Simulation summary

We ran the Bethe-Salpeter equation (on r2SCAN's bands, from G0W0's gap) on hexagonal BaTiO3 (P63/mmc) and found that its calculated energy of the lowest optically active exciton (with Eg from G0W0) is 3.54 eV.

We ran the Bethe-Salpeter equation (on r2SCAN's bands, from G0W0's gap) on jeppeite (K2Ti6O13) (C2/m) and found that its calculated energy of the lowest optically active exciton (with Eg from G0W0) is 4.03 eV.

When Na2Ti6O13 (C2/m) is calculated with the Bethe-Salpeter equation (on r2SCAN's bands, from G0W0's gap), the calculated energy of the lowest optically active exciton (with Eg from G0W0) is 4.01 eV.

We ran the Bethe-Salpeter equation (on r2SCAN's bands, from G0W0's gap) on NdBrF2 (R-3m) (remark: 4f levels left out) and found that its calculated energy of the lowest optically active exciton (with Eg from G0W0) is 7.12 eV.

We ran the Bethe-Salpeter equation (on r2SCAN's bands, from G0W0's gap) on anatase-type ZrO2 (I41/amd) (gap: G0W0) and found that its calculated energy of the lowest optically active exciton (with Eg from G0W0) is 5.88 eV.

When AlGeO3 (P-31m) (gap: G0W0) is calculated with the Bethe-Salpeter equation (on r2SCAN's bands, from G0W0's gap), the calculated energy of the lowest optically active exciton (with Eg from G0W0) is 5.73 eV.

We ran the Bethe-Salpeter equation (on r2SCAN's bands, from G0W0's gap) on CsCl-type CaO and found that its calculated energy of the lowest optically active exciton (with Eg from G0W0) is 5.37 eV.

When SrCaTi2Ge2O10 (P21) is calculated with the Bethe-Salpeter equation (on r2SCAN's bands, from G0W0's gap), the calculated energy of the lowest optically active exciton (with Eg from G0W0) is 4.26 eV.

When ilmenite-type MgSnO3 (R-3) is calculated with the Bethe-Salpeter equation (on r2SCAN's bands, from G0W0's gap), the calculated energy of the lowest optically active exciton (with Eg from G0W0) is 5.23 eV.

We ran the Bethe-Salpeter equation (on r2SCAN's bands, from G0W0's gap) on weberite Sr2Sb2O7 (gap: G0W0) and found that its calculated energy of the lowest optically active exciton (with Eg from G0W0) is 4.22 eV.

When Sr3GeO5 (I4cm) is calculated with the Bethe-Salpeter equation (on r2SCAN's bands, from G0W0's gap), the calculated energy of the lowest optically active exciton (with Eg from G0W0) is 4.96 eV.

When ZnMoO4 (P2/c) is calculated with the Bethe-Salpeter equation (on r2SCAN's bands, from G0W0's gap), the calculated energy of the lowest optically active exciton (with Eg from G0W0) is 3.20 eV.

We ran the Bethe-Salpeter equation (on r2SCAN's bands, from G0W0's gap) on beta-SeO2 and found that its calculated energy of the lowest optically active exciton (with Eg from G0W0) is 5.09 eV.

When Sm(OH)2Cl (Pnma) is calculated with the Bethe-Salpeter equation (on r2SCAN's bands, from G0W0's gap) (remark: 4f levels left out), the calculated energy of the lowest optically active exciton (with Eg from G0W0) is 7.44 eV.

When Ca3Ga2O6 (I4/mmm) is calculated with the Bethe-Salpeter equation (on r2SCAN's bands, from G0W0's gap), the calculated energy of the lowest optically active exciton (with Eg from G0W0) is 4.44 eV.

We ran the Bethe-Salpeter equation (on r2SCAN's bands, from G0W0's gap) on Sc2In4O9 (P-3c1) and found that its calculated energy of the lowest optically active exciton (with Eg from G0W0) is 4.43 eV.